DFT results

Si(OSiH$_3$)$_2$(SiH$_3$)-H + H$_2$SO$_5$ reaction in water oxidizing the Si-H bond (cluster model of silicon's native oxide), 3 further explicit waters, etchant at 1 mol/L, its parts already together, multistep oxidation | ωB97M-V/SMD//B3LYP-D4 (remark: this method missed its lab check) | gas-phase ΔE$_{el}$ part of the activation Gibbs energy at 25 °C: 42.4 kJ/mol | implicit solvation term in ΔG‡ (25 °C): 20.3 kJ/mol | contribution of the zero-point energy change to the free energy of activation at 25 °C: -2.4 kJ/mol | thermal enthalpy contribution to the Gibbs free energy of activation at 25 °C: -2.6 kJ/mol | entropic barrier −TΔS‡ at 25 °C: 62.4 kJ/mol
Si$_2$N$_2$O [Cmc2$_1$], $\mathrm{B_{Si}}$-$\mathrm{P_{Si}}$, charge -1, spin 1/2, about C1 symmetry, nucleus: N with 1 B at 1.59 Å, 1 P at 1.68 Å and 1 Si at 1.74 Å, 1.68 Å from the atom with the most spin | DD-PBE0 on HSE06 geometries (remark: this charge is never the stable one) | isotropic hyperfine parameter A$_{iso}$ of ¹⁴N: 82.4 MHz | ¹⁴N dipolar HFCC A$_{dip}$ (A∥ = A$_{iso}$ + 2A_dip): 5.77 MHz | ¹⁴N NQCC: -2.24 MHz | spin density integrated over the atom's Voronoi cell: 0.120 electrons
Mg$_3$CdTe$_4$ [P-43m], $\mathrm{C_{Cd}}$, an ordered alloy | DD-RSH-CAM (remark: spin-orbit coupling matters here, and is left out) | (2+/1+) charge transition level above the VBM: 0.89 eV | (2+/1+) charge transition level below the CBM: 2.46 eV | (1+/0) charge transition level above the VBM: 1.29 eV | (1+/0) charge transition level below the CBM: 2.07 eV | (0/1−) charge transition level above the VBM: 2.41 eV | (0/1−) charge transition level below the CBM: 0.94 eV
solid Cr(C10H12O2)(CO)3 (C10H12O2 has SMILES CC1(c2ccccc2)OCCO1), molecular crystal, space group P-1, 2 formula units per primitive cell | r2SCAN+rVV10//rev-vdW-DF2 (remark: the same calculation in rev-vdW-DF2 missed its lab check on differences between like compounds; melting and decomposition are ignored) | decadic logarithm of the saturation pressure p$_{sat}$ in Pa at 25 °C: -4.5 | decadic logarithm of the saturation pressure p$_{sat}$ in Pa at 75 °C: -1.4 | decadic logarithm of the saturation pressure p$_{sat}$ in Pa at 125 °C: 0.9 | decadic logarithm of the saturation pressure p$_{sat}$ in Pa at 175 °C: 2.7 | temperature at which the vapour pressure of the solid reaches 1 Torr: 430 K
amorphous In-Zn mixed oxide with a molar In-to-Zn ratio of 2:1, In atom (bonded to 5 O; 3.67 Å from the defect) at an O vacancy holding one H (charge +1; as H on metal; the missing O was bonded to 2 In and 2 Zn; nearest metals Zn at 1.8 Å, Zn at 2.0 Å, In at 2.1 Å, In at 3.0 Å and In at 3.7 Å) | HSE06 on r2SCAN geometries (remark: such values missed their lab check, which had only other elements; a learned potential made the glass; includes a lasting rearrangement of the glass) | ¹¹⁵In NMR quadrupolar coupling parameter C_Q: 172 MHz
rhombohedral MoS$_2$, $\mathrm{Mn_{i}}$ | HSE | closest manganese–sulfur distance, charge state +2: 2.44 Å | closest manganese–sulfur distance, charge state +1: 2.43 Å | closest manganese–sulfur distance, charge state 0: 2.41 Å
reactant-complex minimum on the gas-phase potential energy surface for the oxidative addition Ru(PF$_3$)$_4$ + CH$_4$ → RuH(CH$_3$)(PF$_3$)$_4$, singlet | ωB97X-D3(BJ) | S − ΣS(free reactants) at 298 K, 1 bar: -129.9 J/(mol K) | Hirshfeld charge of the first reactant fragment: -0.06 e
Ti$_2$AlC [P6$_3$/mmc], $\mathrm{Zn_{Ti}}$ | r²SCAN (remark: not checked against measurements) | dissolution energy of Zn with elemental bulk Zn and Ti as reference states: 3.16 eV